DFT results

According to DFT-HSE06, a slab model of the (10-10) surface of Rb2LiCrI6 (about 14 Å thick (on the ordered crystal's own axes), with Br for the outermost I) has an ionization potential of 5.78 eV. According to DFT-r2SCAN, the (110) surface of VO2 in Cmcm (14.0 Å film) has an ionization potential of 4.41 eV. At the rMS-RPBEl level, the (100) surface of AgSbS2 in P4mm (8.2 Å film) shows an ionization potential of 4.89 eV. At the N12 level, the monoclinic CsCaMnCl6 (100) surface in C2, No. 5 (13.8 Å film) shows an ionization potential of 6.39 eV. According to DFT (LDA), the orthorhombic KGeNO (100) surface in Pca21, No. 29 (8.6 Å film) has an ionization potential of 4.80 eV. According to TASK, a sheet of IrPS3Se in C2/m (2 layers) has an ionization potential of 5.87 eV. At the DFT-r2SCAN level, the orthorhombic Rb2Au2SeTe (010) surface in Amm2, No. 38 (14.0 Å film) (remark: doubtful: the cells may differ in a second way, such as a distortion that only some of them made, so their differences needn't come from the stated change) shows an ionization potential of 4.57 eV. At the DFT-PBEsol level, a 2D sheet of PtSSe (remark: doubtful) shows an ionization potential of 6.31 eV. According to WC, the (11-20) surface of KAuCl2 in P63/mmc (5.0 Å film) has an ionization potential of 5.96 eV. According to HSE12, the rhombohedral K4ZnSb2 (11-20) surface in R-3m, No. 166 (5.9 Å film) has an ionization potential of 2.82 eV. At the r2SCAN+rVV10+SOC level, the rhombohedral MgZn4S4Te (11-20) surface in R3m, No. 160 (5.9 Å film) shows an ionization potential of 5.79 eV. According to HISS+SOC, the monoclinic CaMg5Se6 (010) surface in C2/m, No. 12 (11.7 Å film) has an ionization potential of 5.95 eV. According to DFT-PBEsol, the orthorhombic GaAl2As2Sb (010) surface in Imm2, No. 44 (18.5 Å film) has an ionization potential of 4.75 eV. According to MS0, a slab model of the (110) surface of Ba2AuSb (about 12 Å thick (on the ordered crystal's own axes), with P for the outermost Sb) has an ionization potential of 2.86 eV. According to MS-B86bl, the tetragonal CsAgBr2 (001) surface in P4/nmm, No. 129 (10.1 Å film) has an ionization potential of 4.93 eV. At the r2SCAN+rVV10 level, a 2D sheet of orthorhombic MnTeMoO6 in P21212, No. 18 (1 layer) (remark: not the ground state) shows an ionization potential of 6.37 eV.